DFT results

When a Fe_Ga-Li_Ga pair in alpha-gallium nitride (charge -1, spin 3, about Cs symmetry, nucleus: Ga with 4 N at 1.94 to 1.95 Å, 3.21 Å from the atom with the most spin, mean of 2 alike) is calculated with DD-PBE0 on HSE06 geometries (remark: a state with opposed spins is lower; not HSE06's ground state; the isotropic part lacks core polarization), the Fermi contact term for ⁶⁹Ga is 6.10 MHz and the anisotropic part (A∥ − a_iso)/2 of the ⁶⁹Ga hyperfine interaction is 0.72 MHz.

We ran PBEsol on HSE06 geometries on a Zn_Ga-Liᵢ pair in beta-gallium oxide (charge +2, spin 1, on the Ga site with 4 O at a mean 1.84 Å, about Cs symmetry, nucleus: Ga with 4 O at 1.83 to 1.86 Å, 3.25 Å from the atom with the most spin) (remark: the isotropic part lacks core polarization) and found that its Fermi contact term for ⁶⁹Ga is -27.2 MHz and its anisotropic part (A∥ − a_iso)/2 of the ⁶⁹Ga hyperfine interaction is 0.66 MHz.

We ran DFT-HSE06 on Se on As's site next to a vacancy of Ga in zinc-blende GaAs [F-43m] (charge -1, spin 1/2, about Cs symmetry, nucleus: Ga with 4 As at 2.46 to 2.50 Å, 2.47 Å from the atom with the most spin, mean of 2 alike) (remark: probably depends on the cell's size; the isotropic part lacks core polarization) and found that its Fermi contact term for ⁶⁹Ga is 23.7 MHz and its anisotropic part (A∥ − a_iso)/2 of the ⁶⁹Ga hyperfine interaction is 10.7 MHz.